Computed values

Calculations on a normal Si-Si bond near the interface between SiO<sub>2</sub> and Si<sub>0.5</sub>Ge<sub>0.5</sub>(001) strained to the Si lattice constant (1.6 Å into the Si0.5Ge0.5 from interface 1, total charge 0, reaction: Si-Si + NH3 → Si-NH2 + H-Si) with RPBE (remark: one path at one site in one model; an end point may not be fully relaxed; not checked against measurements) yield an energy of the transition state relative to the neutral site alone and NH3 in the gas of 3.49 eV and an energy of the final state relative to the neutral site alone and NH3 in the gas of 1.96 eV.
Calculations on an intact Si-Si bond near the interface of SiO<sub>2</sub> atop strain-relaxed Si<sub>0.25</sub>Ge<sub>0.75</sub>(001) (0.7 Å into the Si0.25Ge0.75 from interface 2, total charge 0, reaction: Si-Si + NH3 → Si-NH2 + H-Si) with HISS (remark: one path at one site in one model; an end point may not be fully relaxed; more than one step, with one saddle converged; not checked against measurements) yield an energy of the transition state relative to the neutral site alone and NH3 in the gas of 2.78 eV.